- clean TiN(100) vs. amorphous Si3N4 (4.3 NH2/nm², 4.3 NH/nm²), initial uptake of RuO4 after the inhibitor isopropanol (100 Pa; a layer with a one-molecule gap in each cell wherever it stays), precursor at 10 Pa: transition-state theory on optB88-vdW//r²SCAN+rVV10 (no better than guessing on published processes) (remark: r2SCAN+rVV10 missed its lab check on sticking probabilities; first steps on ideal surfaces, not a film's selectivity; one patch of a glass that a learned potential made; the slab has a lower form; this approach missed its lab check on selectivity; uptake on Si3N4 is rough; uptake on TiN(100) is rough) log₁₀ of the uptake-rate ratio of TiN(100) to Si3N4 at 150 °C 7.9, log₁₀ of the uptake-rate ratio of TiN(100) to Si3N4 at 250 °C 7.3